First-principles data

InGaSeS (P-3m1), (0001) surface by r2SCAN+rVV10 => surface energy σ 0.13 J/m^2
Ag$_5$AuCd$_4$ (P$\bar{1}$, #2) by linear response in r2SCAN => electron-phonon coupling strength 0.30
Ba$_6$Ti$_7$Ta$_9$O$_{42}$ (P3, #143) by r2SCAN => shear modulus of elasticity 84 GPa, Young's modulus 213 GPa
Hf3Zr5N8 (P-6m2) by r2SCAN, at 300 K with vibrations => vibrationally corrected r²SCAN volume at room temperature 12.00 A^3/atom